compound & symmetry & functional & remark & highest zone-center phonon [cm-1] \\
\hline
Fe₄ZrMg & No. 216 & DFT (PBEsol) & without LO-TO splitting & 340 \\